Computed values

wurtzite Al0.67Sc0.33N(0001) capacitor with short-circuited Mo(110) electrodes, 8 cation planes thick, ordered alloy with zigzag chains of the rarer cation, bcc Mo strained to fit the film, abrupt single-domain model, with 1/3 N removed for each outermost cation at its top interface, polarized away from the top interface; PBEsol on r2SCAN+rVV10 geometries (remark: not checked against measurements); out-of-plane internal field E_int in the film (positive if parallel to the polarization) 3.3 MV/cm
Ir(111)/Pca2_1-Hf0.5Zr0.5O2(111)/Ir(111) junction in short circuit, 6 cation planes thick, ordered alloy, fcc Ir strained to fit the film, abrupt single-domain model, polarization counted from cubic fluorite, with 1/2 N added for each outermost cation at its top interface, polarized away from the top interface; PBEsol on r2SCAN+rVV10 geometries (remark: not checked against measurements); out-of-plane internal field E_int in the film (positive if parallel to the polarization) -3.1 MV/cm
a shorted capacitor of wurtzite Al0.86B0.14N (0001) between Al(111) electrodes, 8 cation planes thick, ordered alloy with zigzag chains of the rarer cation, fcc Al strained to fit the film, abrupt single-domain model; LDA on r2SCAN+rVV10 geometries (remark: not checked against measurements; the electrode is strained by up to 5.2%; an electrode reconstructed); out-of-plane internal field E_int in the film (positive if parallel to the polarization) 0.1 MV/cm
a shorted capacitor of polar (Pca21) ZrO2 (001) between Mo(110) electrodes, 8 cation planes thick, bcc Mo strained to fit the film, abrupt single-domain model, polarization counted from cubic fluorite, with 1/2 N added for each outermost cation at its top interface, polarized toward the top interface; r2SCAN+rVV10 (remark: not checked against measurements); out-of-plane internal field E_int in the film (positive if parallel to the polarization) -3.0 MV/cm